Simulation summary

At the rVV10 level, Zr4Ta4TeSe3 [I4mm] shows an elastic constant C44 of 28.39 GPa, a Poisson's ratio (Hill average) of 0.235, a longitudinal speed of sound in a polycrystal of 3.664 km/s, a transverse speed of sound in a polycrystal of 2.157 km/s and an elastic Debye temperature of 254.8 K.

According to PET-OMat-S (machine-learned potential), Al₅RuTi₄ [P4/mmm] has an elastic constant C44 of 104.9 GPa, a Poisson's ratio (Hill average) of 0.253, a longitudinal speed of sound in a polycrystal of 6.816 km/s, a transverse speed of sound in a polycrystal of 3.919 km/s and an elastic Debye temperature of 515.8 K.

At the PET-OMat-S (machine-learned potential) level, CuCo₃Ta₂ [R3̄m] shows an elastic constant C44 of 81.24 GPa, a Poisson's ratio (Hill average) of 0.300, a longitudinal speed of sound in a polycrystal of 5.125 km/s, a transverse speed of sound in a polycrystal of 2.741 km/s and an elastic Debye temperature of 388.8 K.

According to PET-OMat-S (machine-learned potential), Ni₉FeTi₂ [P4/mmm] has an elastic constant C44 of 125.3 GPa, a Poisson's ratio (Hill average) of 0.288, a longitudinal speed of sound in a polycrystal of 6.175 km/s, a transverse speed of sound in a polycrystal of 3.371 km/s and an elastic Debye temperature of 496.3 K.

According to MACE-MPA-0 (machine-learned potential), AlAg₂Ti [P4/mmm] has an elastic constant C44 of 71.85 GPa, a Poisson's ratio (Hill average) of 0.365, a longitudinal speed of sound in a polycrystal of 4.506 km/s, a transverse speed of sound in a polycrystal of 2.077 km/s and an elastic Debye temperature of 272.2 K.

At the SevenNet-0 (machine-learned potential) level, BaHTeI [P63mc] shows an elastic constant C44 of 5.08 GPa and a Poisson's ratio (Hill average) of 0.345.

According to PET-OMat-S (machine-learned potential), Al₃CuCo₄ [P4mm] has an elastic constant C44 of 112.4 GPa and a Poisson's ratio (Hill average) of 0.340.

According to PET-OMat-S (machine-learned potential), Nb₂AuCuAg₄Te₈ [I4̄m2] has an elastic constant C44 of 9.33 GPa, a Poisson's ratio (Hill average) of 0.283, a longitudinal speed of sound in a polycrystal of 2.369 km/s, a transverse speed of sound in a polycrystal of 1.304 km/s and an elastic Debye temperature of 136.2 K.

According to PET-OMat-S (machine-learned potential), Bi₃Al₂Ga [P3m1] (keeping the GaAl₂Sb₃ lattice) has an elastic constant C44 of 17.46 GPa, a Poisson's ratio (Hill average) of 0.346, a longitudinal speed of sound in a polycrystal of 3.571 km/s, a transverse speed of sound in a polycrystal of 1.732 km/s and an elastic Debye temperature of 186.2 K.

According to PET-MAD-S 1.6 (machine-learned potential), PdIr₄Ta₅ [P4/mmm] has an elastic constant C44 of 91.07 GPa, a Poisson's ratio (Hill average) of 0.325, a longitudinal speed of sound in a polycrystal of 4.282 km/s, a transverse speed of sound in a polycrystal of 2.180 km/s and an elastic Debye temperature of 288.6 K.

At the DFT (r2SCAN) level, FeYC₂ [P4/nmm] (remark: doubtful) shows an elastic constant C44 of 66.84 GPa, an orbital moment of the most magnetic element of 0.047 μB, a Poisson's ratio (Hill average) of 0.237, a longitudinal speed of sound in a polycrystal of 6.582 km/s, a transverse speed of sound in a polycrystal of 3.864 km/s and an elastic Debye temperature of 559.9 K.

According to SevenNet-l3i5 (machine-learned potential), Ta8GaP3 [P422] has an elastic constant C44 of 90.41 GPa, a Poisson's ratio (Hill average) of 0.345, a longitudinal speed of sound in a polycrystal of 4.646 km/s, a transverse speed of sound in a polycrystal of 2.262 km/s and an elastic Debye temperature of 300.0 K.